r2SCAN+SOC run on FeCoZn in I4mm finished: orbital magnetic moment of iron with spins along c = 0.059 Bohr magnetons, Fe orbital moment for magnetization along the a axis = 0.068 Bohr magnetons
r2SCAN+SOC run on La₃BeCrS₇ in No. 173 finished: orbital magnetic moment of chromium with spins along c = -0.013 Bohr magnetons, Cr orbital moment for magnetization along the a axis = -0.014 Bohr magnetons
r2SCAN+SOC run on FeCoPdPt in No. 119 finished: orbital magnetic moment of iron with spins along c = 0.067 Bohr magnetons, orbital magnetic moment of palladium with spins along c = 0.005 Bohr magnetons, orbital magnetic moment of platinum with spins along c = 0.117 Bohr magnetons, Fe orbital moment for magnetization along the a axis = 0.077 Bohr magnetons, Co orbital moment for magnetization along the a axis = 0.088 Bohr magnetons
r2SCAN+SOC run on Co4MnS8 in C2/m finished: m_orb(Mn) for M ∥ b = 0.009 Bohr magnetons, orbital contribution to the Mn magnetic moment with spins oriented along [0.28 0 1] = 0.009 Bohr magnetons
r2SCAN+SOC run on Ti₃FeN in No. 63 finished: orbital magnetic moment of iron with spins along c = 0.022 Bohr magnetons, orbital contribution to the Fe magnetic moment with spins oriented along [1 −0.37 0] = 0.026 Bohr magnetons
r2SCAN+SOC run on L10 MnGa finished: orbital magnetic moment of manganese with spins along c = 0.014 Bohr magnetons, Mn orbital moment for magnetization along the a axis = 0.010 Bohr magnetons
r2SCAN+SOC run on Fe₂Co₃ in No. 139 finished: orbital magnetic moment of iron with spins along c = 0.052 Bohr magnetons, Fe orbital moment for magnetization along the a axis = 0.052 Bohr magnetons
r2SCAN+SOC run on YFe in R-3m finished: orbital magnetic moment of yttrium with spins along c = -0.009 Bohr magnetons, orbital magnetic moment of iron with spins along c = 0.040 Bohr magnetons, Y orbital moment for magnetization along the a axis = -0.007 Bohr magnetons, Fe orbital moment for magnetization along the a axis = 0.041 Bohr magnetons
r2SCAN+SOC run on Fe₅Pt₆Ga in No. 71 finished: m_orb(Ga) for M ∥ b = -0.003 Bohr magnetons, Ga orbital moment for magnetization along the a axis = -0.007 Bohr magnetons
r2SCAN+SOC run on TiCo₄Si₂ in No. 136 finished: orbital magnetic moment of titanium with spins along c = 0.023 Bohr magnetons, Ti orbital moment for magnetization along the a axis = 0.007 Bohr magnetons
r2SCAN+SOC run on Mn₂Au₈Zn in No. 12 finished: m_orb(Mn) for M ∥ b = -0.002 Bohr magnetons, orbital contribution to the Mn magnetic moment with spins oriented along [−0.43 0 1] = -0.003 Bohr magnetons
r2SCAN+SOC run on TaCoIrZn in No. 216 finished: m_orb(Ir) for M ∥ b = 0.031 Bohr magnetons, Ir orbital moment for magnetization along the a axis = 0.012 Bohr magnetons